First-principles data

With r2SCAN+rVV10, we obtain for Pca2₁ Hf0.5Zr0.5O2 with 3.12% Sr on cation sites, compensated by vacancies on 1.56% of O sites (clamped to the polar phase's (111) plane at -1% biaxial strain, in its own lowest orientation, one quasi-random Zr16Hf15SrO63 cell) (remark: not checked against measurements) an energy relative to the polar Pca21 film of 0.0 meV per formula unit.
Calculations on the sulfur-nitrogen pair (S_O–N_O) in quartz (SiO2) in P3221, trigonal (charge 0, spin 1/2, about C1 symmetry, nucleus: Si with 3 O at 1.61 to 1.62 Å and 1 N at 1.69 Å, 1.69 Å from the atom with the most spin) with DD-PBE0 on HSE06 geometries yield a net spin on the atom (in its Voronoi cell) of 0.008 electrons.
With r2SCAN ΔSCF, we obtain for an O atom (neighbours Ga at 1.83 Å (which has 4 O), Ga at 1.87 Å (5 O), Ga at 1.88 Å (4 O)) in amorphous gallium zinc oxide with an atomic Ga:Zn ratio of 5:1 (defect-free, quenched sample 4) (remark: not checked against measurements; a learned potential made the glass) a core-level O 1s binding-energy shift (relative to its element's mean in the defect-free film) of 0.42 eV.
With LAK on r2SCAN geometries, we obtain for an O atom (bonded to 2 In and 1 Ga; 2.81 Å from the defect) at an O vacancy holding one H (charge +1; as H on metal; the missing O was bonded to 3 Ga; nearest metals Ga at 1.7 Å, Ga at 1.9 Å, Ga at 2.4 Å, Ga at 3.6 Å and Ga at 3.8 Å) in amorphous 1:4:1 indium-gallium-zinc oxide (remark: such values missed their lab check; a learned potential made the glass) a quadrupole coupling C_Q of ¹⁷O of 4.93 MHz.
Calculations on an O atom (neighbours Zn at 1.87 Å (which has 3 O), Zn at 1.94 Å (4 O), Zn at 2.03 Å (4 O), Zn at 2.14 Å (4 O); 2.28 Å from the defect) at an O vacancy (charge +2; the missing O was bonded to 1 In and 2 Zn; nearest metals Zn at 2.1 Å, Zn at 2.1 Å, In at 2.5 Å, In at 3.4 Å and Zn at 3.5 Å) in amorphous In-Zn oxide (In:Zn = 1:1) with HSE06 ΔSCF on r2SCAN geometries (remark: not checked against measurements; a learned potential made the glass; without the cell's charged background, about 0.2 eV higher per unit of positive charge) yield a core-level O 1s binding-energy shift (relative to its element's mean in the defect-free film) of 0.62 eV.
With HSE, we obtain for a substitutional chlorine impurity (Cl_O) in low-density (5.53 g cm⁻³) amorphous InGaZnO4 (at an O site originally bonded to Zn at 2.07 Å, In at 2.09 Å, In at 2.15 Å, Zn at 2.17 Å, Fermi level at the conduction band minimum, against ½Cl2 and ½O2) (remark: a learned potential made the glass; not checked against measurements; one site in one model; includes a lasting rearrangement of the glass) a formation energy (charge +1) of 1.62 eV.
Calculations on aqueous-phase scission of the silicon–nitrogen bond in Si(OH)3-N(CH3)SiH3 (a molecular model for SiCN) by HF (3 further explicit waters, etchant at 1 mol/L, associative path) with ωB97M-V/SMD//B3LYP-D4 (remark: this method missed its lab check) yield a Gibbs energy of the reactant complex relative to the separated reactants (25 °C) of 24.6 kJ/mol, a Gibbs energy of the first transition state relative to the separated reactants (Si-F forms, 25 °C) of 36.5 kJ/mol, a Gibbs energy of the intermediate relative to the separated reactants (adduct, 25 °C) of -20.3 kJ/mol, a Gibbs energy of the second transition state relative to the separated reactants (Si-N breaks, 25 °C) of -10.0 kJ/mol and a Gibbs energy of the product complex relative to the separated reactants (25 °C) of -38.9 kJ/mol.
Calculations on a single Pt adatom at an A step (with a square microfacet) of Rh(111) with RPBE yield an energy at the step's foot relative to the terrace of -0.926 eV.